Calculated properties

Task: estimate the HSE06 result for Sc6Zn5Si (Cmmm).
Answer: average DOS within approximately ±0.4 eV of the Fermi level 0.496 states/eV per atom

Task: estimate the vdW-DF-cx result for Lu4PdAuCu2 (Pm).
Answer: average DOS within approximately ±0.4 eV of the Fermi level 0.662 states/eV per atom

Q: What does TM give for Pb2TiNbO6 (P4/mmm)?
A: The average DOS within approximately ±0.4 eV of the Fermi level is 0.269 states/eV per atom.

Q: What does HSE06 give for MnGa4Al (I4/mcm)?
A: The average DOS within approximately ±0.4 eV of the Fermi level is 0.309 states/eV per atom, the spin polarization near EF is -43.32 % and the largest local magnetic moment (spin contribution) is 3.122 μB.

Q: What does HSE06 give for Pb replacing In (Pb_In) in WIr2In (P4/mmm) (1 in 8)?
A: The average DOS within approximately ±0.4 eV of the Fermi level is 0.367 states/eV per atom.

Q: What does HSE06 give for the neutral H interstitial (H_i) in MgHfNi4 (F-43m) (24-atom cell)?
A: The average DOS within approximately ±0.4 eV of the Fermi level is 0.459 states/eV per atom.

Q: What does OFR2 give for In3Sn (P4/mmm) (remark: doubtful)?
A: The average DOS within approximately ±0.4 eV of the Fermi level is 0.478 states/eV per atom.

Q: What does PBEsol give for SrIrSi (P4/nmm)?
A: The average DOS within approximately ±0.4 eV of the Fermi level is 0.487 states/eV per atom.

Q: What does r2SCAN give for Ti6C2NO3 (C2/m)?
A: The average DOS within approximately ±0.4 eV of the Fermi level is 0.397 states/eV per atom.

Task: estimate the PBEsol result for a neutral Si vacancy defect (Vac_Si) in Co3NiSiGe (Pmn2_1) (24-atom cell).
Answer: average DOS within approximately ±0.4 eV of the Fermi level 1.021 states/eV per atom, spin polarization near EF -31.55 %, total magnetic moment per cell 9.182 μB and largest local magnetic moment (spin contribution) 1.237 μB

Task: estimate the LDA result for Si replacing Ga (Si_Ga) (8-fold site) in Sr2Pt4PdGa3 (P-4m2) (1 in 12).
Answer: average DOS within approximately ±0.4 eV of the Fermi level 0.440 states/eV per atom

Q: What does PBEsol give for Ir replacing W (Ir_W) in triclinic copper tungstate (P-1) (1 in 4) (remark: not the ground state; doubtful: the moment doesn't fit the electron count, so bands are partly filled on this k-mesh)?
A: The average DOS within approximately ±0.4 eV of the Fermi level is 0.458 states/eV per atom, the spin polarization near EF is -9.36 %, the total magnetic moment per cell is 0.505 μB and the largest local magnetic moment (spin contribution) is 0.475 μB.

Task: estimate the r2SCAN result for Ba2IrRhSb2F2 (P-4m2).
Answer: average DOS within approximately ±0.4 eV of the Fermi level 0.463 states/eV per atom and mixing energy relative to BaRhSbF and BaIrSbF in the P4/nmm structure -1.204 meV/atom

Task: estimate the HSE06 result for Zr replacing Sc (Zr_Sc) (8-fold site) in Sc3Zn2Ga (P-3m1) (1 in 18).
Answer: average DOS within approximately ±0.4 eV of the Fermi level 0.490 states/eV per atom

Q: What does SG4 give for RhAuCu2 (P4/mmm)?
A: The average DOS within approximately ±0.4 eV of the Fermi level is 0.961 states/eV per atom.

Q: What does HSE06 give for neutral Sn on the La site (Sn_La) (site 1 of 2) in La8Sn5Te (I-4) (28-atom cell)?
A: The average DOS within approximately ±0.4 eV of the Fermi level is 0.553 states/eV per atom.